crystal  symmetry  system  functional  remark  result  expt.
ordered Sc0.5Al0.5N  Pm  -  AM05  -  theoretical width of the largest electronic gap close to E_F 0.625 eV; theoretical E_gap (HOMO-LUMO) 0.625 eV  -
In2Ga2S3Te  P3m1  -  HSE06+D3(BJ)  -  theoretical width of the largest electronic gap close to E_F 1.157 eV; theoretical E_gap (HOMO-LUMO) 1.157 eV  -
BaO6Br2  C2/c  neutral vacancy on the O sublattice (site 2 of 3), 36-atom cell  HSE06  -  theoretical width of the largest electronic gap close to E_F 4.303 eV; theoretical E_gap (HOMO-LUMO) 4.303 eV  -
Pb6Se5Te  C2/m  neutral Pb vacancy (site 1 of 2), 36-atom cell  r²SCAN  -  theoretical width of the largest electronic gap close to E_F 0.898 eV; theoretical E_gap (HOMO-LUMO) 0.000 eV  -
SrIr2P2  P3_2  Ru-for-Ir substitution (site 1 of 2), 1 in 18  PBEsol  -  theoretical width of the largest electronic gap close to E_F 0.375 eV; theoretical E_gap (HOMO-LUMO) 0.000 eV  -
GaAl2As3  P3m1  Ge substituting for As (next to 1 Al and 3 Ga), 1 in 12  optB88-vdW  -  theoretical width of the largest electronic gap close to E_F 1.018 eV; theoretical E_gap (HOMO-LUMO) 0.000 eV  -
rhombohedral BaTiO3  -  Rh-for-Ti substitution, 1 in 7  DD-PBE0  -  theoretical width of the largest electronic gap close to E_F 1.604 eV; theoretical E_gap (HOMO-LUMO) 1.323 eV; total spin magnetic moment of the cell 1 μB; largest single-site spin moment (m_max) 0.625 μB  BaTiO3 (perovskite): band gap = 3.2 eV (approximate, undoped)
La2PoH4  R-3m  -  PBEsol  -  theoretical width of the largest electronic gap close to E_F 1.459 eV; theoretical E_gap (HOMO-LUMO) 1.459 eV  -
Mg2WO5  Cmcm  S-for-O substitution (3-fold site), 1 in 30  HSE06  -  theoretical width of the largest electronic gap close to E_F 3.139 eV; theoretical E_gap (HOMO-LUMO) 3.139 eV  -
Na2TiGeO5  P4/nmm  Sb-for-Ge substitution, 1 in 4  HSE06  -  theoretical width of the largest electronic gap close to E_F 2.870 eV; theoretical E_gap (HOMO-LUMO) 1.279 eV; total spin magnetic moment of the cell 1 μB; largest single-site spin moment (m_max) 0.132 μB  -
AgAuGa2Se4  I-4  Sn-for-Ga substitution (site 2 of 2), 12.5% Sn  r2SCAN-L  -  theoretical width of the largest electronic gap close to E_F 0.384 eV; theoretical E_gap (HOMO-LUMO) 0.000 eV  -
Cs2CaCd2Te4  C2/m  neutral Cd interstitial, 36-atom cell  DSH  -  theoretical width of the largest electronic gap close to E_F 2.097 eV; theoretical E_gap (HOMO-LUMO) 2.097 eV  -
SrUO4  R-3m  N substituting for O (10-fold site), 1 in 16  r²SCAN  doubtful  theoretical width of the largest electronic gap close to E_F 0.845 eV  -
Ag3HfF7  Cm  Cl substituting for F (site 2 of 5), 7.14% Cl  r²SCAN  -  theoretical width of the largest electronic gap close to E_F 2.014 eV; theoretical E_gap (HOMO-LUMO) 2.014 eV  -
GeSi2  Pmna  -  AK13  doubtful  theoretical width of the largest electronic gap close to E_F 1.220 eV; theoretical E_gap (HOMO-LUMO) 1.220 eV  -
Mg2SnZnO4  Pm  neutral vacancy on the O sublattice (next to 1 Mg, 2 Sn and 1 Zn), 32-atom cell  HSE06  -  theoretical width of the largest electronic gap close to E_F 1.238 eV; theoretical E_gap (HOMO-LUMO) 1.238 eV  -